Computed values

* AlB2-type LuB2 (space group P6/mmm), r2SCAN structure: LAK + Boltzmann transport with a constant relaxation time (remark: the same calculation in r2SCAN missed its lab check on Hall coefficients for a constant mean free path) ordinary weak-field Hall coefficient at 295 K (negative if electron-like) (field along a) 0.732 ×10⁻¹⁰ m³/C, ordinary weak-field Hall coefficient at 295 K (negative if electron-like) (field along c) -0.304 ×10⁻¹⁰ m³/C, ordinary weak-field Hall coefficient at 295 K (negative if electron-like) (averaged over directions) 0.387 ×10⁻¹⁰ m³/C
* transformation of surface-bound Ta(NH₂)Cl₄ into surface-bound Ta(HCl)(NH)Cl₃ on the nitrogen-terminated (101̄1) face of epsilon-TaN: optB88-vdW//rev-vdW-DF2 (remark: this method puts whole depositions too far uphill; a bond is so stretched that an adsorbate may be little more than its pieces) reaction energy (each species adsorbed separately) 1.33 eV
* SiO₂ on strain-relaxed Si₀.₇₅Ge₀.₂₅(001), model's 4 Si atoms bonded to two O and two Si in the Si0.75Ge0.25 in a stack: PBEsol on HSE06 geometries (remark: atoms' shifts narrowly missed their lab check; one small model of the interface; the alloy is an ordered stand-in; the frozen core made Si's shifts 12% too large in test molecules) mean initial-state Si 2p binding-energy shift (relative to the mean line inside the Si0.75Ge0.25) 0.60 eV, lowest initial-state Si 2p binding-energy shift (relative to the mean line inside the Si0.75Ge0.25) 0.49 eV, highest initial-state Si 2p binding-energy shift (relative to the mean line inside the Si0.75Ge0.25) 0.69 eV
* zincblende GaN with 50% Sc cation substitution, fully relaxed, single Ga₂₄Sc₂₄N₄₈ SQS: HSE06 on r2SCAN+rVV10 geometries (remark: this method missed its lab check) calculated band gap (counting any defect levels) 3.9 eV